Compound	Space group	Case	Theory	Remark	Result
rock-salt MgS	-	under biaxial strain of +2% in the (001) plane, other dimensions fixed	GGA-PBE	-	orientationally averaged effective hole mass (harmonic average) 0.528 m_0
MnFeGe4	No. 97	-	GGA-PBEsol	-	computed bandgap energy 0.0 eV
rock-salt MoC	-	-	GGA-PBE	-	volume 10 Å³/atom
ZnSO4	No. 216	at p = 4.5 GPa	GGA-PBEsol	without LO-TO splitting	maximum zone-center phonon frequency (no LO-TO splitting) 1193 cm^-1